First-principles data

BEEF-vdW gives Al₄Ir₅Mo (space group P4/mmm) (remark: doubtful: it includes the strain energy of another functional's geometry) a formation energy of -0.80 eV atom⁻¹.

HSEsol predicts that C₂InNb₄Se (space group P6̄m2) has a DOS within ~0.2 eV of EF of 0.322 states/eV per atom.